Calculated properties

| Compound | Space group | Case | Theory | Calculated smallest direct gap [eV] | Energy relative to the unstrained cell [meV/atom] | Mean in-plane stress, positive in tension [GPa] |
|---|---|---|---|---|---|---|
| ordered Mg$_{0.4}$Hg$_{0.4}$Zn$_{0.2}$S | R3m | biaxial ε$_∥$ = -1.5%, (11$\bar{2}$0) plane | HSE06 | 1.492 | 3.237 | -1.466 |